DFT results

Q: What does r2SCAN+rVV10 give for a neutral N atom on Si's site in H-covered (11$\bar{2}$0) surface of 4H-SiC (1.07 nm² surface cell) (remark: includes a rearrangement of the surface; the dopant has lost some of that site's bonds)?
A: The Bader charge of the N atom (in the top atomic layer) is -0.94 e, the Bader charge of the N atom (in the second atomic layer) is -0.81 e, the Bader charge of the N atom (in the third atomic layer) is -0.75 e and the Bader charge of the N atom (in the fourth atomic layer) is -0.73 e.